First-principles data

formula	method	remark	result
O2 on Re(0001) at -4.5% strain, with oxygen at 3/4 ML	the mean of r2SCAN and BEEF-vdW	may be unconverged	work function before O2 arrives 6.64 eV
a Σ27(115) grain boundary in Cu with S for its tight atom	LDA (Quantum ESPRESSO, on a learned potential's structure)	-	segregation energy per defect -0.353 eV; boundary energy 0.536 J/m²
Si/amorphous Mo0.33Si0.67 interface (sample 1) with As in place of Si at site 1 of layer 1 (neighboring atoms: 1 Mo and 4 Si)	r2SCAN (VASP, relaxed)	-	segregation energy from the bulk -0.361 eV; shift of the electron barrier -0.0699 eV; volume added by the dopant 4.27 Å³
O/W(110) (2 L O2 at 450 K)	the mean of r2SCAN and BEEF-vdW	-	adsorption energy of the last O atoms -4.15 eV; mean O adsorption energy -4.11 eV
Sb-on-Ge defect in atomic layer 3 (site 3, next to 2 Ge and 2 Si atoms) of the Si0.5Ge0.5/amorphous Ti0.50(Si,Ge)0.50 junction, sample 9	r2SCAN (VASP, relaxed, spin orbit: False)	-	segregation energy from the bulk -0.341 eV; shift of the electron barrier -0.355 eV; volume added by the dopant 12.5 Å³
Ir Σ11(113) GB with P substituted at its most open site	r2SCAN (our DFT code, on a learned potential's structure)	-	specific resistance 1.274 fΩ m²
Ga-doped a-Ti0.50(Si,Ge)0.50 contact on Si0.5Ge0.5 (sample 11, dopant on Si site 1 in the film, next to 2 Ge + 2 Si)	HSE06 with spin–orbit coupling	-	segregation energy from the bulk -0.815 eV; shift of the electron barrier 0.145 eV
silicon migration pathway O–Si(IV)–O at the interface between (001) silicon and SiO2 (model A, around site 4, 126° and 162° Si–O–Si angles)	r2SCAN (VASP, on a learned potential's structure)	-	energy change in the hop -0.254 eV; migration barrier 1.65 eV